First-principles data

formula  system  functional  mean bond length d_N–Si from the defect N to its 3 nearest Si atoms (64-atom host supercell, 1×1×1 k-mesh) [Å]
diamond cubic Si  substitutional Sn next to substitutional N (SnSi–NSi), Cs configuration, almost trigonal C3v, q = -1  RPBE at r2SCAN's lattice  1.863